At the DFT (PBEsol) level, TaO [Pm-3m] shows a density of states N(E) averaged over approximately EF ± 0.4 eV of 0.324 states/eV per atom.